First-principles data

Q: What does GGA-PBEsol give for Be₂BiI (P3m1, no. 156)?
A: The V/N is 25.5 Å³/atom.